DFT results

Compound & System & Method & Remark & Product-complex free energy at 25 °C, referenced to the free reactants [kJ mol⁻¹] \\
\hline
reaction in which aqueous H2O2 retains its O–O bond while splitting the Hf–N bond of a HfF3-NHHf(OH)3 cluster mimicking an oxidized hafnium nitride surface & 3 additional explicit H₂O, etchant at 1 mol L⁻¹, path starting with binding of the new group at the metal center & PBE0-D3(BJ)/SMD//B3LYP-D4 & this method missed its lab check; includes the metal's uptake of water; the metal may hold too few waters; forms with a further bridge, which can be much lower, were left out & -234.0 \\
Ge-Ge bond cleavage in Ge(GeH3)(OH)2-GeH3 (a cluster model of germanium) by OH⁻ in aqueous solution & plus 4 explicit H2O, etchant conc. 1 M, proceeding associatively & ωB97M-V/SMD//B3LYP-D4 & this method missed its lab check & -1.0 \\
breaking of the Sn-O bond of Sn(OH)3-OSi(OH)3 by water in aqueous solution (a model cluster for tin silicate) & neat H₂O, hydrolytic route, 3 added explicit H₂O & r2SCAN-D4/SMD//B3LYP-D4 & this method missed its lab check; includes the metal's uptake of water; the metal may hold too few waters; forms with a further bridge, which can be much lower, were left out & -40.2 \\
Si–N bond rupture upon HCl attack on the silicon nitride model compound Si(NH2)3-NH2 in aqueous media & extra explicit H2O: 3, etchant: 1 mol/L, preassociated, pathway: direct, no adduct & ωB97M-V/SMD//B3LYP-D4 & this method missed its lab check & -65.6 \\
the aqueous cleavage of the Al-N bond of Al(NH2)2(NH3)-NHAl(NH2)2(NH3) (a cluster model of AlN) by F⁻ & 3 further explicit waters, etchant at 1 mol/L, a path on which the metal first binds the new group & PBE0-D3(BJ)/SMD//B3LYP-D4 & this method missed its lab check; includes the metal's uptake of water; the metal may hold too few waters; forms with a further bridge, which can be much lower, were left out & -112.4 \\